gaseous Fe2(CO)6(Se2), from the P1̄ crystal, 2 f.u. per primitive cell; r2SCAN on an unrelaxed geometry taken from a crystal; S = 1 state energy relative to S = 0 178 kJ mol⁻¹; S = 2 state energy relative to S = 0 375 kJ mol⁻¹; S = 3 state energy relative to S = 0 586 kJ mol⁻¹; S = 4 state energy relative to S = 0 918 kJ mol⁻¹; S = 5 state energy relative to S = 0 1223 kJ mol⁻¹